First-principles data

Formula  Space group  Theory  Result
Ca2GeSiZn2  C2/m, #12  DFT-r2SCAN  density 4.044 g/cm³; mean distance to the nearest neighbour 2.678 Å; lattice constant a 18.11 Å; lattice constant b 4.223 Å; lattice constant c 7.319 Å; β of the conventional cell 113.8 °
Ba3BiO  Pm-3m  DFT-r2SCAN  density 6.558 g/cm³; mean distance to the nearest neighbour 2.947 Å; lattice constant a 5.443 Å; mean distance from the Bi site to its 12 nearest neighbours 3.849 Å